Formula  Space group  System  Method  Remark  Result
Co₂FeGa₀.₅Si₀.₅  Fm3̄m  random-alloy phase  r2SCAN  -  cell volume per atom 11.2 Å3/atom
CaV₀.₆₂₅Zr₀.₃₇₅O₃  Pnma  random-alloy phase  r2SCAN+U  -  alloy formation energy relative to the end members 23.9 meV per atom; regular solution parameter Ω 0.510 eV per shared site; density ρ 4.40 g/cc; excess volume relative to Vegard's law 0.7 %
monoclinic WAlO₄ (201̄)  C2/m  terminated by O over O and Al, from the bulk band edges  r2SCAN+U  -  electron affinity (EA) 5.35 eV
ErAgPb  P-62m  (10-10) surface, ending in half a plane of ErAgPb over Ag  r2SCAN  -  surface energy 1.06 J/m^2
monoclinic Ti₇Zr₅O₂₄  Pc  Zr on the Ti site (ZrTi), Wyckoff 2a (0.35, 0.08, 0.75), at the chemical potential limit that most favors the defect  r2SCAN with HSE06 band edges  further charges may be stable  formation energy ΔEf with the Fermi level at the center of the bandgap 0.31 eV
zinc-blende InP  F-43m  Se on P's site next to interstitial H  HSE06  -  (2+/0) CTL above the VBM 0.82 eV; (2+/0) CTL below the CBM 0.53 eV
Ba3In2O6  I4/mmm  K on Ba's site, site 4e at 0 0 0.18, in the growth that favours it most  r2SCAN with HSE06 band edges  further charges may be stable  formation energy ΔEf with the Fermi level at the center of the bandgap 0.87 eV
hexagonal BaTe  P6₃/mmc  Te-site F (FTe), defect formation energy minimized over growth conditions  r2SCAN+rVV10 with HSE06 band edges  -  formation energy ΔEf with the Fermi level at the center of the bandgap 0.49 eV
monoclinic HfO₂  P2₁/c  pair made of Li at an interstitial site and Hf-site Y (Liᵢ–Y_Hf)  PBE0  -  complex binding energy for Y_Hf⁰ + Liᵢ⁺ -> (Y_Hf-Liᵢ)⁺ (positive = bound) 0.12 eV; complex binding energy for Y_Hf⁻ + Liᵢ⁺ -> (Y_Hf-Liᵢ)⁰ (positive = bound) 0.30 eV
rhombohedral GaInZnO₄  R3m  Zn monovacancy (VZn), defect formation energy minimized over growth conditions  r2SCAN with HSE06 band edges  further charges may be stable  formation energy E_f of the defect with charge +3 for a Fermi level at the top of the valence band 1.62 eV; formation energy E_f of the defect with charge +2 for a Fermi level at the top of the valence band 2.34 eV; formation energy E_f of the defect with charge +1 for a Fermi level at the top of the valence band 3.76 eV; formation energy E_f of the defect with charge -1 for a Fermi level at the top of the valence band 5.82 eV; formation energy E_f of the defect with charge -2 for a Fermi level at the top of the valence band 7.60 eV
o-P₂O₅  -  H at an interstitial site (Hᵢ), defect formation energy minimized over growth conditions  r2SCAN with HSE06 band edges  -  formation energy ΔEf with the Fermi level at the center of the bandgap 1.06 eV
PrIrIn5  P4/mmm  (112) surface, ending in 2 In over PrIrIn  r2SCAN  -  out-of-plane displacement of outer indium atoms (positive away from the slab centre) 0.15 Å
Cd4ZnS5  R3m  interstitial H, in the growth that favours it most  r2SCAN with HSE06 band edges  -  formation energy ΔEf with the Fermi level at the center of the bandgap 1.26 eV
monoclinic ThK₂SeS₂  C2/m  Se monovacancy (VSe)  r2SCAN+rVV10 with HSE06 band edges  further charges may be stable  number of unpaired electrons (q = +2) 0.00; number of unpaired electrons (q = +1) 1; number of unpaired electrons (q = 0) 0.00
orthorhombic ScBiO₄  Cmmm  Sc-site Mg (MgSc)  r2SCAN with HSE06 band edges  further charges may be stable  zero-phonon line energy E_ZPL for capture of an electron by the defect with charge 0 1.26 eV; lattice relaxation energy for electron capture by the 0 charge state 0.76 eV; average phonon energy for electron capture in charge state 0 49 meV; Huang–Rhys factor (lower bound) for electron capture in the 0 charge state 15.5; classical barrier height Eb for radiationless electron capture at defect charge 0 0.08 eV
CuPt-ordered GaInP₂ (011̄8)  -  terminated by InGaP over P, from the bulk band edges  r2SCAN  -  E_vac − E_VBM 5.18 eV